First-principles data

formula, symmetry, theory, remark, magnetic moment [μB/atom]
RbAg2I3, Pmn21, r2SCAN+rVV10, -, 0.00
Sr2OCl2, "Ibam, No. 72", r²SCAN, -, 0.00
BaCuAg, P-6m2, r²SCAN, -, 0.00
Hf6BC5, "C2/m, No. 12", r²SCAN, -, 0.00
ordered Mg2.5Hg0.5Ga, "I4/mcm, No. 140", r²SCAN, -, 0.00
orthorhombic CaVO3, Pnma, r2SCAN+U, -, 0.00
In2GeSe4, P63mc, r2SCAN+rVV10, -, 0.00
barium iridium oxide Ba3Ir2O9, "P-6m2, No. 187", HSE, the magnetic order is undecided, 0.00
orthorhombic NiSi, "Pnma, No. 62", GGA-PBEsol, -, 0.00
praseodymium rhenium aluminum carbide PrRe2Al2C, "P4/mmm, No. 123", r²SCAN, 4f moments left out, 0.00
niobium aluminum carbide Nb3AlC2, "P6_3/mmc, No. 194", r²SCAN, -, 0.00
RhSiSe, "Pbca, No. 61", r2SCAN+rVV10, -, 0.00
Zr(TeO3)2, "Pa-3, No. 205", PBE0, -, 0.00
MgGa2GeSb4, "I-42m, No. 121", r2SCAN+rVV10, -, 0.00
calcium bismuth oxide Ca3Bi2O6, "P2_1/c, No. 14", r²SCAN, -, 0.00
Bi2AsTe2SI3, "P3m1, No. 156", rev-vdW-DF2, -, 0.00